Calculated properties

| Formula | Space group | System | Functional | Remark | Result |
|---|---|---|---|---|---|
| CuLaSTe | P21/c | - | r²SCAN | - | directionally averaged hole effective mass (harmonic mean) 0.400 m₀ |
| Mo2Se3Te | Pmm2 | -2.25% biaxial strain in the (010) plane | PBE+D3(BJ) | - | directionally averaged hole effective mass (harmonic mean) 0.633 m₀; elastic strain energy 14.14 meV per atom; mean in-plane stress (negative in compression) -4.877 GPa |
| ZrPbO2Br2 | P4mm | - | GLLB-SC | doubtful | directionally averaged hole effective mass (harmonic mean) 1.048 m₀ |
| Mo2WS4Se2 | P3m1 | +0.75% uniaxial strain along [1-100] | GGA-PBE | - | directionally averaged hole effective mass (harmonic mean) 0.902 m₀ |